DFT results

With DFT-PBEsol, we obtain for cubic CGe7 (space group P-43m, cubic) a density of states N(E) averaged over approximately EF ± 0.2 eV of 0.096 states/eV per atom.